First-principles data

According to LAK on r2SCAN geometries, an O atom (bonded to 3 In; 3.06 Å from the defect) at an O vacancy holding one H (charge +1; as H on metal; the missing O was bonded to 2 In and 1 Zn; nearest metals In at 1.9 Å, In at 2.0 Å, In at 3.2 Å, Zn at 3.4 Å and In at 3.4 Å) in low-density a-InGaZnO4 model with ρ = 5.53 g·cm⁻³ (remark: such values missed their lab check; a learned potential made the glass; includes a lasting rearrangement of the glass) has a quadrupole coupling C_Q of ¹⁷O of 4.22 MHz.